First-principles data

At the r2SCAN level, Hg2SnGeSb3P (P1) (at 2 GPa) shows a volume of 29.5 Å³/atom.

At the PBEsol level, Fe6Ga2N (Fm-3m) shows a formation energy of -0.22 eV/atom.

According to r²SCAN+rVV10, COS (R3m) (+2% biaxial strain in the (10-10) plane, other dimensions held) has an electron effective mass of 1.62 m_e.

At the r²SCAN-L level, orthorhombic Ag₂FeSc₆ (Amm2, orthorhombic) shows a density of states within about 0.2 eV of the Fermi level of 1.525 states/eV per atom.

According to LDA, cubic InCuC₄N₄ (P4̄3m, cubic) (remark: doubtful) has a hole mass (harmonic mean over directions) of 7.274 m_e.

At the HSE06 level, cubic Au₃Si (Pm3̄m, cubic) shows a formation energy of 0.23 eV/atom.

According to r²SCAN+rVV10, hexagonal MoTa₂S₄Se₂ (P6̄m2, hexagonal) (-1.5% biaxial strain parallel to (0001)) has a volume of 20.0 Å³/atom.

At the PBEsol level, tetragonal Hg₂TeS (P4/mmm, tetragonal) shows a density of states within about 0.2 eV of the Fermi level of 0.467 states/eV per atom and a mean Fermi velocity of 6.923 10⁵ m/s.